r²SCAN+rVV10 gives the reaction O-H* + Mo(NtBu)2(NMe2)2 → O-Mo(NtBu)2(NMe2)* + HNMe2 (first ligand exchange) on hydroxylated α-cristobalite SiO₂(101) with 4.9 single silanols per nm² (lateral cell area of 1.63 nm²) (remark: this method missed its lab check on barriers; no saddle was found; the barrier from the intact adsorbed state is unknown) an activation barrier (from the start of the path) of 0.00 eV and an overall barrier (largest rise from any state to a later one, desorption included) of 0.57 eV.
ωB97M-V//r²SCAN+rVV10 predicts that the reaction GeH4(g) + Cl* → H* + GeH3Cl(g) (exchange with a surface group; the two bonds swap partners) at a surface Si atom that is rebonded to a step on chlorine-passivated silicon (001) 2×1 surface having SB steps with rebonded edge atoms (lateral cell area of 4.73 nm²) (remark: not checked against measurements) has an activation barrier (from the adsorbed state) of 1.72 eV, a transition-state energy (relative to the separated reactants) of 1.38 eV, a reverse barrier (from the adsorbed products) of 1.47 eV and an overall barrier (largest rise from any state to a later one, desorption included) of 1.72 eV.